{"formula": "La6Ge3TeSe2", "sg": "C2/m", "xc": "HSE06", "calculated energy gap [eV]": 0.00}
{"formula": "CuCo2Fe3(PO4)6", "sg": "P1", "xc": "r²SCAN+U", "calculated energy gap [eV]": 0.00}
{"formula": "Yb2CoFeO6", "sg": "C2/m", "xc": "HSE06", "calculated energy gap [eV]": 2.81}
{"formula": "V25O32", "sg": "P1", "xc": "HSE06", "calculated energy gap [eV]": 1.19}
{"formula": "Na2DyTmSe4", "sg": "P2/m", "xc": "HSE06", "remark": "4f levels left out", "calculated energy gap [eV]": 2.64}
{"formula": "BaMg6Sn6", "sg": "Immm", "xc": "r²SCAN", "calculated energy gap [eV]": 0.00}
{"formula": "Ag3GeO4", "sg": "P-43n", "xc": "HSE06", "calculated energy gap [eV]": 0.00}
{"formula": "C13H13FO4", "sg": "P21", "xc": "HSE06", "calculated energy gap [eV]": 5.62}
{"formula": "Hf3TiN2", "sg": "Amm2", "xc": "HSE06", "calculated energy gap [eV]": 0.00}
{"formula": "Ra2Ca2Bi2O", "sg": "I4/mmm", "xc": "HSE06", "calculated energy gap [eV]": 0.93}
{"formula": "Tl2HgPdF6", "sg": "Fm-3m", "xc": "HSE06", "calculated energy gap [eV]": 2.18}
{"formula": "CsKF3", "sg": "P21/m", "xc": "HSE06", "calculated energy gap [eV]": 3.24}